When CB electrons in Cu2O in P21/m, monoclinic is calculated with r2SCAN+SOC (remark: The undoped crystal's own electrons and holes change the coefficient by 10 μV/K or more up to 10¹⁹ per cm³ at 300 K, up to 10¹⁹ at 600 K and up to 10²⁰ at 900 K, and the second set's often at heavier doping and lower temperature too. Those values, of which some even have their sign reversed, hang on the overlap, and on giving electrons and holes the same relaxation time. r2SCAN can close a real gap. HSE06 gives these bands a gap of 0.35 eV), the highest power factor over relaxation time (300 K) is 5.0 ×10¹⁰ W/(m K² s), the highest power factor over relaxation time (600 K) is 17 ×10¹⁰ W/(m K² s) and the highest power factor over relaxation time (900 K) is 32 ×10¹⁰ W/(m K² s).